Computed values

Gd3ZnAlS7 (gadolinium zinc aluminum sulfide) (P6_3)
functional: PBE+U
max. atomic spin moment m<sub>s</sub>: 6.860 Bohr magnetons

CaPrCrO4 (Cmc21)
functional: r²SCAN
remark: 4f levels left out
theoretical band gap on the k-point mesh, which may exceed the true gap (0 if below 0.1 eV): 2.45 eV